RhCuGa2 (Cmme), (110) surface
functional: RPBE
remark: on (110), next to Rh
RPBE energy of the H2 dissociation transition state relative to the gas-phase molecule and clean surface: 0.13 eV

Mn2Cu2Sn3 (Pnma), (001) surface
functional: RPBE
remark: on (001), next to Mn
RPBE energy of the H2 dissociation transition state relative to the gas-phase molecule and clean surface: 0.10 eV